First-principles data

compound, symmetry, case, functional, shortest B-Au distance [Å], distance of B from the nearest ideal Au site [Å], length of B's hop [Å]
cubic gold, Fm-3m, "interstitial B diffusion, at the highest saddle for diffusion in three dimensions, B next to 4 Au", r2SCAN, 2.05, 1.69, 1.74